Computed values

According to DD-r²SCAN, Si on La's site next to Sr on La's site in hexagonal La2O3 (P-3m1) (in its lowest form at each charge) (remark: not checked against measurements) has a lowest principal elastic dipole moment at charge -2 and E_F = E_v (positive sign: defect expands the lattice) of 1.8 eV, an elastic dipole P_mid (intermediate eigenvalue, positive for outward expansion of the crystal), charge -2, E_F = VBM of 5.5 eV and a maximum eigenvalue of the elastic dipole tensor P_ij for q = -2 and E_F = E_VBM (positive = expansive) of 11.5 eV.
At the hybrid DFT (HSE06) level, the C–As complex (C_i–As_Si) in 4H-carborundum (most stable geometry for each charge state) (remark: not checked against measurements) shows a lowest principal elastic dipole moment at charge -1 and E_F = E_v (positive sign: defect expands the lattice) of 9.7 eV, an elastic dipole P_mid (intermediate eigenvalue, positive for outward expansion of the crystal), charge -1, E_F = VBM of 13.5 eV and a maximum eigenvalue of the elastic dipole tensor P_ij for q = -1 and E_F = E_VBM (positive = expansive) of 38.8 eV.
According to hybrid DFT (HSE06), Ir substituting for Ga in CuAu-I ordered In0.5Ga0.5As (P-4m2, #115) (alloy with ordered site occupancies, energetically preferred defect structure taken separately for each charge) (remark: not checked against measurements) has a lowest principal elastic dipole moment at charge +2 and E_F = E_v (positive sign: defect expands the lattice) of -3.0 eV, an elastic dipole P_mid (intermediate eigenvalue, positive for outward expansion of the crystal), charge +2, E_F = VBM of 1.8 eV and a maximum eigenvalue of the elastic dipole tensor P_ij for q = +2 and E_F = E_VBM (positive = expansive) of 1.8 eV.
At the DD-r²SCAN level, the Sn–Mg complex (Sn_C–Mg_C) in cubic diamond (carbon) (most stable geometry for each charge state) shows an algebraically smallest eigenvalue of P_ij, the elastic dipole tensor, in the 0 charge state (positive if the crystal expands) of 32.9 eV, an intermediate eigenvalue of the elastic dipole tensor in charge state 0 (positive for lattice expansion) of 82.4 eV and a largest eigenvalue of the defect force-dipole tensor at charge 0 (positive when the defect expands the lattice) of 82.4 eV.
According to DD-r²SCAN, a Ga antisite on the As site in gallium(III) arsenide (GaAs) (most stable geometry for each charge state) (remark: the spin is unsure) has an algebraically smallest eigenvalue of P_ij, the elastic dipole tensor, in the 0 charge state (positive if the crystal expands) of -2.9 eV, an intermediate eigenvalue of the elastic dipole tensor in charge state 0 (positive for lattice expansion) of 6.4 eV and a largest eigenvalue of the defect force-dipole tensor at charge 0 (positive when the defect expands the lattice) of 6.4 eV.
At the HSEsol level, Os substituting for Zn in zinc(II) oxide (ZnO) (most stable geometry for each charge state) (remark: not checked against measurements) shows a lowest principal elastic dipole moment at charge +2 and E_F = E_v (positive sign: defect expands the lattice) of 7.5 eV, an elastic dipole P_mid (intermediate eigenvalue, positive for outward expansion of the crystal), charge +2, E_F = VBM of 12.7 eV and a maximum eigenvalue of the elastic dipole tensor P_ij for q = +2 and E_F = E_VBM (positive = expansive) of 12.7 eV.
According to DFT (r2SCAN), Ge on Al's site next to Zr on Al's site in α-Al2O3 (R-3c) (in its lowest form at each charge) (remark: not checked against measurements) has an algebraically smallest eigenvalue of P_ij, the elastic dipole tensor, in the 0 charge state (positive if the crystal expands) of 27.5 eV, an intermediate eigenvalue of the elastic dipole tensor in charge state 0 (positive for lattice expansion) of 35.0 eV and a largest eigenvalue of the defect force-dipole tensor at charge 0 (positive when the defect expands the lattice) of 35.0 eV.
At the hybrid DFT (HSE06) level, the H–Y complex (H_i–Y_Ge) in α-quartz germanium oxide (P3121, #152) (most stable geometry for each charge state) (remark: not checked against measurements) shows an algebraically smallest eigenvalue of P_ij, the elastic dipole tensor, in the 0 charge state (positive if the crystal expands) of 0.7 eV, an intermediate eigenvalue of the elastic dipole tensor in charge state 0 (positive for lattice expansion) of 5.0 eV and a largest eigenvalue of the defect force-dipole tensor at charge 0 (positive when the defect expands the lattice) of 11.5 eV.